DFT results

[EAM (force field)] hexagonal Au3Ag3Al2 (space group P-62m): C44 = 24.82 GPa, ν_H = 0.432, longitudinal wave velocity of the polycrystalline aggregate = 3.180 km s⁻¹, isotropic aggregate V_S = 1.101 km s⁻¹, Debye temperature derived from elastic moduli = 143.7 K